Calculated properties

## the transition state of the gas-phase oxidative addition Rh(CH2CHCH2)(CO)2 + H2 → RhH2(CH2CHCH2)(CO)2, singlet path, step 1 of 2
ωB97X-D3(BJ) results
magnitude of the imaginary frequency: 94 cm-1
total Hirshfeld charge on the first reactant's atoms: 0.00 e

## gas-phase silylation TS for Ga(CH₃)₃ + Si₂H₆ → Ga(SiH₃)(CH₃)₂ + SiH₃CH₃, singlet pathway
ωB97X-D3(BJ) results
magnitude of the imaginary frequency: 310 cm-1
Ga-Si distance (additional bond between the two reactants): 2.57 Å
Ga-Si Mayer bond order (additional bond between the two reactants): 0.34
total Hirshfeld charge on the first reactant's atoms: 0.01 e

## transition state of the gas-phase abstraction Ru(cymene)(chd) + H → Ru(cyclo[C(CH(CH2)(CH3))CHCHC(CH3)CHCH])(chd) + H2, doublet path; chd: 1,3-cyclohexadiene, cymene: p-cymene
ωB97X-D3(BJ) results
magnitude of the imaginary frequency: 1375 cm-1
total Hirshfeld charge on the first reactant's atoms: 0.04 e
net spin population on the first reactant's atoms: 0.62

## MoOF₄ + SiH₂Cl₂ → MoH(O)F₃ + SiHCl₂F TS (ligand exchange, gas phase), singlet pathway
ωB97X-D3(BJ) results
magnitude of the imaginary frequency: 106 cm-1
Mo-Si distance (additional bond between the two reactants): 3.00 Å
Mo-Si Mayer bond order (additional bond between the two reactants): 0.22
total Hirshfeld charge on the first reactant's atoms: 0.04 e

## IrH(CO)₄ + SiH₂Cl₂ → IrCl(CO)₄ + SiH₃Cl TS (ligand exchange, gas phase), singlet pathway
ωB97X-D3(BJ) results
magnitude of the imaginary frequency: 144 cm-1
total Hirshfeld charge on the first reactant's atoms: 0.55 e

## the transition state of the gas-phase ligand exchange IrF6 + Zn(C2H5)2 → Ir(C2H5)F5 + Zn(C2H5)F, quartet path, step 2 of 2
ωB97X-D3(BJ) results
magnitude of the imaginary frequency: 210 cm-1
F-Zn distance (additional bond between the two reactants): 2.09 Å
F-Zn Mayer bond order (additional bond between the two reactants): 0.24
total Hirshfeld charge on the first reactant's atoms: -0.50 e
net spin population on the first reactant's atoms: 2.31

## InCl₃ + HI → InCl₂I + HCl TS (protolysis, gas phase), singlet pathway
ωB97X-D3(BJ) results
magnitude of the imaginary frequency: 540 cm-1
total Hirshfeld charge on the first reactant's atoms: -0.13 e

## Rh(CH₂CHCH₂)₃ + AlCl₃ → Rh(CH₂CHCH₂)₂Cl + Al(CH₂CHCH₂)Cl₂ TS (ligand exchange, gas phase), reaction step 1 of 2 on the singlet potential energy surface
ωB97X-D3(BJ) results
magnitude of the imaginary frequency: 53 cm-1
total Hirshfeld charge on the first reactant's atoms: 0.44 e

## transition state of the gas-phase reaction Hf(MeCp)2(CH3)2 + Si(NH2)4 → Hf(MeCp)2(CH3)(NH2) + Si(CH3)(NH2)3, singlet path; second reactant: a molecular model of an amino group; surface modeled: silicon nitride
ωB97X-D3(BJ) results
remark: another of the model's groups binds in the highest saddle, which may lie too low
magnitude of the imaginary frequency: 194 cm-1
Hf-Si distance (additional bond between the two reactants): 3.05 Å
Hf-Si Mayer bond order (additional bond between the two reactants): 0.15
Hf-N distance (additional bond between the two reactants): 2.68 Å
Hf-N Mayer bond order (additional bond between the two reactants): 0.30
total Hirshfeld charge on the first reactant's atoms: -0.15 e

## the transition state of the gas-phase ligand exchange ZrF4 + SiH2Cl2 → ZrClF3 + SiH2ClF, singlet path
ωB97X-D3(BJ) results
magnitude of the imaginary frequency: 166 cm-1
total Hirshfeld charge on the first reactant's atoms: -0.02 e

## Co(CH₂CHCH₂)(CO)₃ + CH₃OH → Co(CH₃O)(CO)₃ + CH₃CHCH₂ TS (protolysis, gas phase), S = 1 pathway
ωB97X-D3(BJ) results
magnitude of the imaginary frequency: 978 cm-1
total Hirshfeld charge on the first reactant's atoms: 0.04 e
net spin population on the first reactant's atoms: 1.90

## SiF₄ + CH₃OH → SiF₃OCH₃ + HF TS (protolysis, gas phase), singlet pathway
ωB97X-D3(BJ) results
magnitude of the imaginary frequency: 791 cm-1
total Hirshfeld charge on the first reactant's atoms: -0.22 e

## transition state for gas-phase oxidative addition of NH₃ to MoBr₄ to give MoH(NH₂)Br₄, singlet pathway
ωB97X-D3(BJ) results
magnitude of the imaginary frequency: 1122 cm-1
total Hirshfeld charge on the first reactant's atoms: -0.06 e

## transition state of the gas-phase silylation Al(CH3CH(CH3)O)(CH3)2 + Si2H6 → Al(CH3CH(CH3)O)(SiH3)(CH3) + SiH3CH3, singlet pathway
ωB97X-D3(BJ) results
magnitude of the imaginary frequency: 344 cm-1
Al-Si distance (additional bond between the two reactants): 2.59 Å
Al-Si Mayer bond order (additional bond between the two reactants): 0.34
total Hirshfeld charge on the first reactant's atoms: 0.00 e

## gas-phase silylation TS for BCl₃ + SiHCl₃ → BCl₂SiCl₃ + HCl, singlet pathway
ωB97X-D3(BJ) results
magnitude of the imaginary frequency: 933 cm-1
B-H distance (additional bond between the two reactants): 1.43 Å
B-H Mayer bond order (additional bond between the two reactants): 0.22
total Hirshfeld charge on the first reactant's atoms: -0.13 e

## TS(MoO₂Br₂ + BH₃ → MoH(O)(BH₂O)Br₂, gas-phase addition), reaction step 2 of 2 on the singlet potential energy surface
ωB97X-D3(BJ) results
magnitude of the imaginary frequency: 182 cm-1
total Hirshfeld charge on the first reactant's atoms: -0.05 e